Simulation summary

Within DFT-HSE06, ordered Rb<sub>0.5</sub>K<sub>0.5</sub>SbS<sub>2</sub> [C2, No. 5] is found to have an E<sub>form</sub> of -0.8 eV/atom.

Ga<sub>4</sub>Pd<sub>3</sub>Y [P4/mmm, No. 123] was studied in r2SCAN-L, where its mean atomic volume equals 18 Å³ per atom.